First-principles data

compound & space group & case & theory & remark & result \\
\hline
gas-phase ligand exchange between SiHCl$_2$CH$_3$ and Al(CH$_3$)$_3$ to form SiCl$_2$(CH$_3$)$_2$ and AlH(CH$_3$)$_2$ & - & - & transition-state theory with Eckart tunneling on PW6B95-D3(BJ)//ωB97X-D3(BJ) & not checked against measurements & base-10 logarithm of the limiting high-pressure rate constant k$_∞$ in cm³ molecule⁻¹ s⁻¹ at 100 °C -26.7; base-10 logarithm of the limiting high-pressure rate constant k$_∞$ in cm³ molecule⁻¹ s⁻¹ at 200 °C -24.4; base-10 logarithm of the limiting high-pressure rate constant k$_∞$ in cm³ molecule⁻¹ s⁻¹ at 300 °C -22.9; base-10 logarithm of the limiting high-pressure rate constant k$_∞$ in cm³ molecule⁻¹ s⁻¹ at 400 °C -21.7 \\
ZrSiO$_4$ & I4$_1$/amd, No. 141 & phosphorus replacing silicon adjacent to a vacant oxygen site (P$_{\mathrm{Si}}$–Va$_{\mathrm{O}}$), charge 0, spin 1/2, about Cs symmetry, nucleus: Zr with 7 O at 2.15 to 2.29 Å, with the most spin & r²SCAN on HSE06 geometries & hardly checked against measurements for such a metal; much of the isotropic part may be the PAW potential's error; the isotropic part is numerically unsure by about 3 MHz; the orbital term is left out, and may be large; the isotropic part lacks core polarization; in a test radical the isotropic part was over 25% off the all-electron value & ⁹¹Zr isotropic hyperfine coupling constant 31.3 MHz \\
gaseous AuMe3(PMe3) & - & name: trimethyl(trimethylphosphine)gold & binary-encounter-Bethe (BEB) theory on G0W0 levels//ωB97X-D3(BJ) & not checked against measurements & peak electron-impact TICS 31.4 Å²; electron impact energy at maximum σ$_{ion}$ 70 eV \\
zinc-blende GaAs & - & carbon replacing arsenic adjacent to a vacant arsenic site (C$_{\mathrm{As}}$–Va$_{\mathrm{As}}$), total spin moment of 0 μB in the 0 charge state and 1 μB in the -1 charge state, with a metastable structure in the 0 charge state & HSE06 hybrid DFT & one charge is never the lowest (negative U) & ΔQ in the one-dimensional configuration coordinate diagram (0/-1) 5.35 amu^½ Å; maximum displacement of any atom between the q = 0 and q = -1 geometries 0.59 Å \\
gaseous Hf(NiPr2)(OMe)3 & - & name: (diisopropylamido)trimethoxohafnium & G0W0@ωB97X-D3(BJ)//ωB97X-D3(BJ) & not checked against measurements & binding energy of occupied level 1, counted from the highest, with levels of like energy grouped 7.7 eV; binding energy of occupied level 2, counted from the highest, with levels of like energy grouped 9.9 eV; binding energy of occupied level 3, counted from the highest, with levels of like energy grouped 10.1 eV; binding energy of occupied level 4, counted from the highest, with levels of like energy grouped 10.3 eV; binding energy of occupied level 5, counted from the highest, with levels of like energy grouped 10.8 eV; binding energy of occupied level 6, counted from the highest, with levels of like energy grouped 11.0 eV \\
amorphous phase of In-Ga-Zn-O with 4:2:3 cation stoichiometry & - & O atom (bonded to 3 In; to 3 In and 1 Zn without the defect; 2.76 Å from the defect) at an O vacancy holding two H (charge 0; as two H on metals; the missing O was bonded to 1 In, 1 Ga and 2 Zn; nearest metals Ga at 1.6 Å, Zn at 1.9 Å, In at 2.5 Å, Zn at 2.7 Å and Zn at 3.4 Å) & HSE06 on r²SCAN geometries & such values missed their lab check; a learned potential made the glass & ¹⁷O quadrupole coupling C_Q (eQV_zz/h) 4.65 MHz \\
gaseous MnOBr2 & - & name: dibromooxomanganese & G0W0@ωB97X-D3(BJ)//ωB97X-D3(BJ) & not checked against measurements & binding energy of occupied level 19, counted from the highest, with levels of like energy grouped 15.6 eV; binding energy of occupied level 20, counted from the highest, with levels of like energy grouped 24.3 eV; binding energy of occupied level 21, counted from the highest, with levels of like energy grouped 29.3 eV; binding energy of occupied level 22, counted from the highest, with levels of like energy grouped 30.0 eV \\
PdSi (palladium silicide) & Pnma, No. 62 & brittle cleavage parallel to the (100) crystallographic plane, MnP-type structure, axes b < a < c, a corrugated cut whose sides interlock by 0.03 Å, with Pd outermost on both sides, reconstructed in a cell of 6.13 × 6.91 Å & PBEsol on rescaled r²SCAN geometries & not checked against measurements & relaxed W$_{sep}$ (two-surface total, lowest-energy r2SCAN geometry found) 3.39 J/m² \\
CH$_3$CH$_2$CH$_2$ adsorbed on the Al-terminated Ni$_2$Al$_3$(10$\bar{1}$1) surface & - & - & rev-vdW-DF2 & this method missed its lab check & formation energy ΔE$_f$ with respect to gaseous CH$_4$ and H$_2$ 1.03 eV \\
an O vacancy near the interface of amorphous La2O3 on amorphous HfO2 & - & 2.2 Å into the amorphous HfO2 from interface 2, at a site bonded to 4 Hf & HISS & one site in one model; a metastable level in HSE06; the glass itself may hold the carrier; the defect moves or rebonds away from this site; not converged with the cell's size; a lower structure may be missing; the same calculation in HSE06 missed its lab check & trap energy E$_T$ − E$_V$ for the +2/+1 transition, with respect to the a-La$_2$O$_3$ valence band 4.49 eV \\
monoclinic HfO$_2$ & P2$_1$/c, No. 14 & fluorine replacing oxygen adjacent to magnesium replacing hafnium (F$_{\mathrm{O}}$–Mg$_{\mathrm{Hf}}$), charge 0, spin 1/2, on the O site with 3 Hf at a mean 2.08 Å, about C1 symmetry, nucleus: F with 1 Mg at 2.07 Å and 2 Hf at 2.14 to 2.23 Å, part of the defect, 2.72 Å from the atom with the most spin & DD-PBE0 on HSE06 geometries & this charge is never the stable one & Fermi contact hyperfine constant for ¹⁹F 4.54 MHz; ¹⁹F axial hyperfine parameter (A∥ − a$_{iso}$)/2 6.79 MHz; Voronoi spin population of the atom 0.002 electrons \\
clean W(110) surface & - & band of the bend of CH bonded to two C and two W (mixed with the bend of CH bonded to two C and W; the highest in wavenumber of 5 such; 2 modes per cell) at the reacting site after the step RuCp2 → Ru(C5H5)* + C5H5*, simulation cell of 1.1 nm² & r²SCAN+rVV10 & the product may have lower forms & assigned motion's contribution to the vibrational band 55 % \\
addition reaction Cu(acac)(g) + H$_2$O(g) → CuH(acac)(OH)(g) & - & acac: acetylacetonate & ωB97M-V//ωB97X-D3(BJ) & - & ratio of the Eckart tunneling-corrected to the uncorrected rate constant for the highest TS at 100 °C 1.1; ratio of the Eckart tunneling-corrected to the uncorrected rate constant for the highest TS at 200 °C 1; ratio of the Eckart tunneling-corrected to the uncorrected rate constant for the highest TS at 300 °C 1; ratio of the Eckart tunneling-corrected to the uncorrected rate constant for the highest TS at 400 °C 1 \\
monoclinic Hf$_{0.5}$Zr$_{0.5}$O$_2$ (P21/c) alloyed with Mg and Ta at 6.25% and 12.5% of the metal sites, respectively & - & stress-free, Hf$_{13}$Zr$_{13}$Ta$_4$Mg$_2$O$_{64}$ SQS supercell, one configuration & DFT-LDA & not checked against measurements & calculated E$_g$ (counting any defect levels) 3.5 eV \\
reaction Al(C2H5)3* → Al(C2H5)2* + C2H5* on Al/Ni-terminated NiAl(110) precovered with 2.4 dmap per nm² & - & 1.64 nm² cell, dmap: 1-dimethylamino-2-propoxide & r²SCAN+rVV10//rev-vdW-DF2 & the same calculation in rev-vdW-DF2 missed its lab check on clean surfaces' barriers; the layer has a lower arrangement that the search missed; the saddle has no imaginary mode on a rigid slab; any barrier to entering the layer is left out & apparent activation energy relative to the gas-phase reactant 0.00 eV \\
OH-terminated a-Al$_2$O$_3$, reconstructed, then dosed with HF at 0.9 nm⁻² & - & recoil ejection of F from the surface, momentum imparted along the outward normal to F lying 0.72 Å below the uppermost atom and held to the surface by 1 F-Al bond, 1.11 nm² surface cell at 0 K & RPBE on r²SCAN geometries & not checked against measurements; a learned potential made the glass & energy cost of removing a neutral fluorine atom with all atomic positions fixed 6.86 eV \\
amorphous ternary oxide containing indium and zinc in a mole ratio of 5 to 1 & - & O atom (bonded to 3 In and 1 Zn; 1.63 Å from the defect) at an O vacancy holding two H (charge 0; as two H on metals; the missing O was bonded to 3 In; nearest metals In at 1.8 Å, In at 2.2 Å, In at 2.3 Å, In at 3.1 Å and In at 3.3 Å) & r2SCAN meta-GGA & such values missed their lab check; a learned potential made the glass; includes a lasting rearrangement of the glass & ¹⁷O quadrupole coupling C_Q (eQV_zz/h) -2.37 MHz; asymmetry parameter of the nuclear quadrupole interaction 0.88 \\
the aqueous cleavage of the Si-O bond of Si(OH)3-OPO(OH)2 (a cluster model of phosphosilicate glass) by HF with HCl & - & 3 further explicit waters, etchant at 1 mol/L, its parts already together, associative path & ωB97M-V/SMD//B3LYP-D4 & this method missed its lab check & largest free energy barrier at 25 °C measured from the reactants or any preceding minimum 39.8 kJ/mol; log10(k$_{Eyring}$/s⁻¹) per bond at 25 °C with 1 mol/L pre-associated etchant 5.8 \\
gaseous GeCl3(NMe2) & - & name: trichloro(dimethylamino)germane & CCSD(T)//ωB97X-D3(BJ) & not checked against measurements & vertical ionization potential 9.28 eV; first adiabatic ionization energy 8.58 eV; electron affinity (adiabatic) 1.24 eV; E(neutral) − E(anion) at the anion's equilibrium geometry 2.99 eV \\
chlorine-terminated germanium (100) in the 2×1 reconstruction (one Cl at each end of every dimer) & - & recoil ejection of Cl from the surface, Cl recoil at polar 25° from the outward normal, random open azimuth, Cl outermost with 1 Cl-Ge bond to the surface, 1.28 nm² slab cell, 0 K & r2SCAN meta-GGA & this method missed its lab check on differences between elements' cohesive energies & energy cost of removing a neutral chlorine atom with all atomic positions fixed 3.52 eV \\
reaction Ru(EtCp)(dmpd)* → Ru(CH3C(CH2)CHC(CH2)CH2)(EtCp)* + H* on Ru(10-15) precovered with 1.2 (EtCp) per nm² & - & 1.69 nm² cell, dmpd: 2,4-dimethylpentadienyl & r²SCAN+rVV10//rev-vdW-DF2 & the same calculation in rev-vdW-DF2 missed its lab check on clean surfaces' barriers & energy barrier for the surface reaction from the adsorbed initial state 0.65 eV; apparent activation energy relative to the gas-phase reactant -3.62 eV \\
(110) surface of molybdenum with a 2×1 superstructure of oxygen in threefold hollows at half-monolayer coverage & - & N atom (in C8H21N2Si; bonded to H, C and Si; donating an H bond to O) of reacted SiH2(NHtBu)2 (split into C8H21N2Si (on O) and H (on Mo)), at a coverage of 0.55/nm² & r²SCAN ΔSCF on r²SCAN+rVV10 geometries & not checked against measurements; other products may be lower & core-level N 1s binding-energy shift (relative to N bonded to H, C and Si in gaseous SiH2(NHtBu)2, after adding the adsorbate-free surface's work function) 0.08 eV; initial-state part of the N 1s shift (relative to N bonded to H, C and Si in gaseous SiH2(NHtBu)2, after adding the adsorbate-free surface's work function) 2.33 eV; final-state (screening) part of the N 1s shift (relative to N bonded to H, C and Si in gaseous SiH2(NHtBu)2, after adding the adsorbate-free surface's work function) -2.25 eV \\
diffusion of the pair of substitutional Mg and a vacancy on Si sites along the (112)[1-10] symmetric tilt grain boundary in C11b WSi2 & - & - & RPBE & not checked against measurements & ΔE$_m$ ([1$\bar{1}$0]) 2.24 eV; ΔE$_m$ ([11$\bar{1}$]) 3.21 eV; migration barrier along the easiest direction, referenced to bulk 1.46 eV; migration barrier in the easiest direction minus the bulk's, plus the segregation energy -0.48 eV \\
amorphous Al$_2$O$_3$ on the (001) surface of bixbyite In$_2$O$_3$ & - & O atom (bonded to 2 Al at 1.83 to 1.85 Å and 2 In at 2.26 to 2.34 Å; 4.0 Å from the defect's centre; at the interface) at an O vacancy with 2 N in place of 2 O beside it (charge +4; 0.9 Å into the amorphous Al2O3 from the interface) in a stack & r²SCAN ΔSCF on HSE06 geometries & atoms' shifts narrowly missed their lab check; one small model of the interface; includes a wider rearrangement of the stack; atoms move off their sites & O 1s chemical shift relative to the same atom in the absence of the defect 1.67 eV \\
interfacial As dangling bond backed by three Ga, with F added, in HfO$_2$/GaAs(110) & - & d = 1.1 Å from interface 2 into GaAs, lower GaAs(110)/HfO$_2$ interface & HISS & one site in one model; the site was built around H, so may be tight; a lower structure may be missing; the passivant doesn't stay bonded at the defect; the defect moves or rebonds away from this site; its depth differs with its charge; not checked against measurements & E$_b$(F) at constant q = -1 (vs. free F atom, E$_b$ > 0 means bound) 4.89 eV; energy cost of removing the bound F as a free atom with the Fermi energy at the valence band edge E$_v$ of GaAs 4.56 eV; binding energy with respect to free atomic fluorine for a mid-gap Fermi level in GaAs (positive means favourable) 5.16 eV; energy gain on capture of a neutral F atom from vacuum (Fermi level at the GaAs conduction-band minimum, positive if exothermic) 5.97 eV \\
amorphous ternary oxide containing gallium and zinc in a mole ratio of 5 to 1 & - & Ga atom (bonded to 4 O; 2.58 Å from the defect) at an O vacancy (charge 0; the missing O was bonded to 3 Ga; nearest metals Ga at 1.2 Å, Ga at 1.7 Å, Ga at 2.6 Å, Ga at 3.1 Å and Ga at 3.1 Å) & HSE06 on r²SCAN geometries & such values missed their lab check; a learned potential made the glass; includes a lasting rearrangement of the glass & ⁷¹Ga quadrupolar coupling constant C_Q -26.6 MHz \\
HCO on Al/Ru-terminated RuAl(110) & - & - & rev-vdW-DF2 & this method missed its lab check & formation energy w.r.t. CH$_4$(g) + H$_2$O(g) + H$_2$(g) 0.71 eV \\
amorphous-phase InGaZnO$_4$ & - & H atom (neighbours Zn at 1.61 Å (which has 2 O), Zn at 1.65 Å (3 O); nearest O at 2.50 and 2.52 Å) at an O vacancy holding one H (charge -1; as H on metal; the missing O was bonded to 2 In and 2 Zn; nearest metals Zn at 1.8 Å, Zn at 2.0 Å, In at 2.1 Å, In at 2.6 Å and Zn at 3.8 Å) & LAK on r²SCAN geometries & such values missed their lab check, which had only other elements; a learned potential made the glass; it may ionize in a larger cell; metals trap two of the electrons, and in HSE06 such forms are almost never as stable as charge +1 & nuclear quadrupole coupling constant C_Q of ²H 0.094 MHz; asymmetry parameter of the nuclear quadrupole interaction 0.11 \\
wurtzite GaN & - & scandium replacing gallium adjacent to silicon replacing gallium (Sc$_{\mathrm{Ga}}$–Si$_{\mathrm{Ga}}$), charge +1, C1 symmetry, local vibrational mode: the 7th highest of 7, in a phonon gap & r2SCAN meta-GGA & its lab check passed, but had no case like this & harm. freq. 392 cm⁻¹; harmonic wavenumber for ²⁸Si → ³⁰Si isotopic substitution at the Si atom of the defect 387 cm⁻¹ \\
hydroxylated wurtzite ZnO(0001), with 5.6 bridging OH per nm² & - & Cl atom (bonded to Zn of the surface) of the adsorbed product of the step O-SnCl3* + H2O → O-SnCl2(OH)* + HCl (earlier: SnCl4 binds at O-H and loses Cl as HCl), coverage 0.92 per nm² & r²SCAN ΔSCF on r²SCAN+rVV10 geometries & not checked against measurements; the slab has an unscreened polarization field; the product may have lower forms & Cl 2p3/2 BE shift (reference: Cl attached to Sn in SnCl$_4$ vapor) -4.81 eV; Cl 2p3/2 BE shift, initial-state part (reference: Cl bonded to Sn in gas-phase SnCl$_4$) -3.43 eV; final-state contribution to the Cl 2p3/2 core-level shift relative to Cl bonded to Sn in gas-phase SnCl$_4$ -1.38 eV \\
clean β-Si$_3$N$_4$(10$\bar{1}$0) surface & - & Ga atom (in a molecule with no bond to the surface; bonded to 2 C) of intact adsorbed GaMe3, at a coverage of 0.76/nm² & r²SCAN ΔSCF on r²SCAN+rVV10 geometries & not checked against measurements; partly dissociated, with a bond stretched by over 18%; at best metastable, as a reacted form is lower; less sure, as electrons probably drifted into a level that the hole pulls down; a charge-transfer final state, so the main line may lie higher & Ga 2p3/2 BE shift vs. Ga with 3 C neighbors in gaseous Me3Ga 2.38 eV; ΔE$_{FS}$, final-state Ga 2p3/2 shift relative to Ga with 3 C neighbors in free Ga(CH3)3 -1.76 eV \\
gas-phase dissociation Mo(CO)5(NMe3)⁺ → Mo(CO)4(NMe3)⁺ (rearranged) + CO & - & - & ωB97M-V//ωB97X-D3(BJ) & not checked against measurements; far from the other functionals & fragmentation energy at 0 K 1.21 eV \\